First-principles data

Formula	Space group	System	Method	Remark	Result	measured
cubic YAlO3	Pm-3m	constrained to the LaAlO3 lattice	MACE-MPA-0 (machine-learned potential)	without LO-TO splitting	highest-frequency Γ mode without LO–TO splitting 635 cm^-1	-
lime (CaO)	-	-	PBE	-	reciprocal of the direction-averaged inverse hole effective mass 0.848 m_0; Hill-averaged shear modulus GH 74.17 GPa; E_VRH 180.3 GPa; C11 202.9 GPa; C12 56.94 GPa	shear modulus = 81.2 GPa (cubic), Young's modulus = 200 GPa (ceramic), C11 = 222 GPa (298 K), C12 = 60 GPa
trigonal Hf6CN5	P-3m1	+0.5% [1-100] uniaxial strain	PET-OMat-S (machine-learned potential)	-	E_strain 0.320 meV per atom; σ (uniaxial, tension positive) 1.715 GPa	-
AlB2N2P	P3m1	-	MACE-MPA-0 (machine-learned potential)	-	C44 102.0 GPa; Poisson's ratio νH in the Hill approximation 0.320; empirically estimated Vickers hardness 13.01 GPa; aggregate compressional wave velocity VP 10.14 km s⁻¹; polycrystalline transverse sound velocity 5.217 km s⁻¹; Debye temperature (elastic) 823.9 K	-
orthorhombic BaTiO2S	Pmm2	-2.4% isotropic strain within the (010) plane	GW (G0W0 from LDA)	-	calculated energy gap 3.19 eV	-
orthorhombic TiPdSi2	Pmn2_1	+0.5% [001] uniaxial strain	PBEsol	-	maximum first-shell bond length around silicon 3.228 angstrom; average transverse strain -0.152 %	-
PdTe2	-	sheet, -1% biaxial strain in its plane	HSE06@PBE	-	calculated minimum direct band gap 1.903 eV	-
monoclinic ZrWMo2Se2Te6	Pm	under 8 GPa	LDA	-	density of states N(E) averaged over approximately EF ± 0.4 eV 0.419 states/eV per atom	-
CoSb6Te2	P-62m	-	r2SCAN	-	volume per atom 27.1 Å³ per atom	-
monoclinic Y2GeO5	C2/c	-2.4% isotropic strain within the (100) plane	PET-OMat-S (machine-learned potential)	-	E_strain 6.525 meV per atom; mean biaxial stress (tension positive) -3.022 GPa	-
orthorhombic LiInSeTe	I2_12_12_1	+0.75% isotropic strain within the (001) plane	PBE	-	reciprocal of the direction-averaged inverse hole effective mass 0.398 m_0; E_strain 0.285 meV per atom; mean biaxial stress (tension positive) 0.223 GPa	-
orthorhombic IrCo2NiAl4	Pmm2	-	PBE	doubtful: it includes the strain energy of another functional's geometry	heat of formation -0.65 eV/atom	-